ordered Hf<sub>0.5</sub>Zr<sub>0.5</sub>O<sub>2</sub> [Pc], Si-for-Hf substitution paired with an Al-for-Hf substitution (SiHf–AlHf), polar orthorhombic phase, Hf and Zr in alternate (001) planes, charge 0, spin 1/2, about C1 symmetry, nucleus: Zr with 7 O at 2.02 to 2.37 Å, 2.15 Å from the atom with the most spin by HSE06 (remark: a lower, rearranged state exists) → quadrupole coupling eQVzz/h of ⁹¹Zr 34.7 MHz, field-gradient asymmetry η 0.85, net spin on the atom (in its Voronoi cell) -0.009 electrons, net s spin on the atom (in its PAW sphere) -0.002 electrons, net d spin on the atom (in its PAW sphere) -0.007 electrons
baddeleyite (zirconium dioxide), Ni-for-Zr substitution (NiZr), charge 0, spin 1, about C1 symmetry, nucleus: Zr with 7 O at 2.05 to 2.28 Å, 3.87 Å from the atom with the most spin by HSE06 (remark: not checked against measurements; a lower, rearranged state exists) → quadrupole coupling eQVzz/h of ⁹¹Zr -35.0 MHz, field-gradient asymmetry η 0.35